Calculated properties

crystal  method  result
Nb2Se(100)/barium sulfide (100) stack  r2SCAN+rVV10  shortest nearest-neighbour distance across the interface 2.58 Å; interface dipole 1.86 eV
hafnium oxide (010) [Pbca]/trigonal silica(10-10) stack  r2SCAN+rVV10  shortest nearest-neighbour distance across the interface 1.64 Å
titanium diselenide (0001)/zinc telluride (100) stack, lattice match 2  r2SCAN+rVV10  shortest nearest-neighbour distance across the interface 2.55 Å; interface dipole 0.246 eV
Cu3Sn(100)/potassium selenide (111) stack  r2SCAN+rVV10  shortest nearest-neighbour distance across the interface 2.89 Å; interface dipole 2.45 eV
tantalum disilicide (10-10)/indium oxyfluoride (011) stack  r2SCAN+rVV10  shortest nearest-neighbour distance across the interface 1.67 Å; interface dipole -0.900 eV
titanium nitride (100)/beryllium oxide (10-10) stack  r2SCAN+rVV10  shortest nearest-neighbour distance across the interface 2.02 Å; interface dipole -0.517 eV
SrSn(010)/magnesium fluoride (100) stack  r2SCAN+rVV10  shortest nearest-neighbour distance across the interface 2.39 Å; interface dipole -0.919 eV
R-3m RbHoSe2(10-14) on Cmc21 Si2N2O(100)  r2SCAN+rVV10  shortest nearest-neighbour distance across the interface 2.09 Å
gold(100)/calcium oxide (100) stack, lattice match 2  r2SCAN+rVV10  shortest nearest-neighbour distance across the interface 2.28 Å; interface dipole 2.06 eV
Co2FeAl(111)/BaMg2Sb2(0001) stack  r2SCAN+rVV10  shortest nearest-neighbour distance across the interface 2.49 Å; interface dipole 0.802 eV
chromium(100)/sodium fluoride (100) stack  r2SCAN+rVV10  shortest nearest-neighbour distance across the interface 2.13 Å; interface dipole 2.02 eV
titanium nitride (100)/AlInAs2(001) [zincblende (100)] stack  r2SCAN+rVV10  shortest nearest-neighbour distance across the interface 2.52 Å; interface dipole -1.40 eV
Fm-3m Au(111) on P63mc CdBr2(0001) [4H polytype]  r2SCAN+rVV10  shortest nearest-neighbour distance across the interface 3.21 Å; interface dipole 0.587 eV
tantalum diboride (10-11)/cubic zinc sulfide (110) stack  r2SCAN+rVV10  shortest nearest-neighbour distance across the interface 1.91 Å; interface dipole -0.0631 eV
Ir4Si5(100)/magnesium iodide (0001) stack  r2SCAN+rVV10  shortest nearest-neighbour distance across the interface 3.04 Å; interface dipole 0.727 eV
AuSn(10-11)/potassium chloride (100) stack  r2SCAN+rVV10  shortest nearest-neighbour distance across the interface 2.72 Å; interface dipole 1.05 eV